formula; symmetry; method; remark; result
Mg3BN3; P4/mmm; r2SCAN + spin-orbit coupling; The undoped crystal's own electrons and holes change the coefficient by 10 μV/K or more up to 10¹⁸ per cm³ at 600 K and up to 10¹⁹ at 900 K, and the second set's often at heavier doping and lower temperature too. Those values, of which some even have their sign reversed, hang on the gap, and on giving electrons and holes the same relaxation time. r2SCAN usually makes a gap too narrow. HSE06 gives these bands a gap of 1.26 eV; "σa/τ (undoped, 600 K) 0.027 ×10¹⁸ per Ω m s; σa/τ (undoped, 900 K) 0.38 ×10¹⁸ per Ω m s; intrinsic c-axis conductivity normalised by the relaxation time τ at 600 K 0.0089 ×10¹⁸ per Ω m s; intrinsic c-axis conductivity normalised by the relaxation time τ at 900 K 0.12 ×10¹⁸ per Ω m s"
K2PtBr4 (potassium tetrabromoplatinate(II)); P4/mmm; r2SCAN + spin-orbit coupling; The undoped crystal's own electrons and holes change the coefficient by 10 μV/K or more up to 10¹⁸ per cm³ at 900 K, and the second set's often at heavier doping and lower temperature too. Those values hang on the gap, and on giving electrons and holes the same relaxation time. r2SCAN usually makes a gap too narrow. HSE06 gives these bands a gap of 2.53 eV; electrical conductivity per relaxation time σ/τ of the undoped material at 900 K 0.0017 ×10¹⁸ per Ω m s
DyCuSn; P63/mmc; hybrid DFT (HSE06); -; "electrical conductivity per relaxation time σ/τ of the undoped material at 300 K 230 ×10¹⁸ per Ω m s; electrical conductivity per relaxation time σ/τ of the undoped material at 600 K 230 ×10¹⁸ per Ω m s; electrical conductivity per relaxation time σ/τ of the undoped material at 900 K 230 ×10¹⁸ per Ω m s"
GaGeTe; R-3m; r2SCAN + spin-orbit coupling; The undoped crystal's own electrons and holes change the coefficient by 10 μV/K or more up to 10¹⁸ per cm³ at 600 K and up to 10¹⁹ at 900 K, and the second set's often at heavier doping and lower temperature too. Those values, of which some even have their sign reversed, hang on the gap, and on giving electrons and holes the same relaxation time. r2SCAN usually makes a gap too narrow. HSE06 gives these bands a gap of 0.80 eV; "σa/τ (undoped, 300 K) 0.00012 ×10¹⁸ per Ω m s; σa/τ (undoped, 600 K) 0.041 ×10¹⁸ per Ω m s; σa/τ (undoped, 900 K) 0.37 ×10¹⁸ per Ω m s; intrinsic c-axis conductivity normalised by the relaxation time τ at 300 K 0.00027 ×10¹⁸ per Ω m s; intrinsic c-axis conductivity normalised by the relaxation time τ at 600 K 0.083 ×10¹⁸ per Ω m s; intrinsic c-axis conductivity normalised by the relaxation time τ at 900 K 0.68 ×10¹⁸ per Ω m s"
Ba3CrO6; Cmc21; r2SCAN + spin-orbit coupling; The undoped crystal's own electrons and holes change the coefficient by 10 μV/K or more up to 10¹⁸ per cm³ at 600 K and up to 10¹⁹ at 900 K, and the second set's often at heavier doping and lower temperature too. Those values hang on the gap, and on giving electrons and holes the same relaxation time. r2SCAN usually makes a gap too narrow. HSE06 gives these bands a gap of 1.86 eV; "σa/τ (undoped, 600 K) 0.00020 ×10¹⁸ per Ω m s; σa/τ (undoped, 900 K) 0.0043 ×10¹⁸ per Ω m s; conductivity-to-relaxation-time ratio (undoped, b direction, 600 K) 0.00019 ×10¹⁸ per Ω m s; conductivity-to-relaxation-time ratio (undoped, b direction, 900 K) 0.0037 ×10¹⁸ per Ω m s; intrinsic c-axis conductivity normalised by the relaxation time τ at 600 K 0.0057 ×10¹⁸ per Ω m s; intrinsic c-axis conductivity normalised by the relaxation time τ at 900 K 0.14 ×10¹⁸ per Ω m s"
MgHgS2; P-4m2; r2SCAN + spin-orbit coupling; -; electrical conductivity per relaxation time σ/τ of the undoped material at 900 K 0.00065 ×10¹⁸ per Ω m s
In2Te2Se; Cc; r2SCAN + spin-orbit coupling; -; "σ/τ (undoped, best-conducting axis, 600 K) 3.9e-05 ×10¹⁸ per Ω m s; σ/τ (undoped, best-conducting axis, 900 K) 0.0034 ×10¹⁸ per Ω m s; second-largest eigenvalue of the σ/τ tensor at zero doping and 600 K 3.4e-05 ×10¹⁸ per Ω m s; second-largest eigenvalue of the σ/τ tensor at zero doping and 900 K 0.0033 ×10¹⁸ per Ω m s; undoped electrical conductivity over relaxation time along the third principal axis at 600 K 3.2e-05 ×10¹⁸ per Ω m s; undoped electrical conductivity over relaxation time along the third principal axis at 900 K 0.0028 ×10¹⁸ per Ω m s"
SrCuInS3; P21/m; r2SCAN + spin-orbit coupling; The undoped crystal's own electrons and holes change the coefficient by 10 μV/K or more up to 10¹⁸ per cm³ at 900 K, and the second set's often at heavier doping and lower temperature too. Those values hang on the gap, and on giving electrons and holes the same relaxation time. r2SCAN usually makes a gap too narrow. HSE06 gives these bands a gap of 1.67 eV; "electrical conductivity per relaxation time σ/τ of the undoped material at 600 K 0.00057 ×10¹⁸ per Ω m s; electrical conductivity per relaxation time σ/τ of the undoped material at 900 K 0.021 ×10¹⁸ per Ω m s"